1. trigonal GeSi5Sn2 in P3m1, no. 156: r2SCAN electronic DOS in a window of about ±0.2 eV centered on the Fermi energy 0.059 states/eV per atom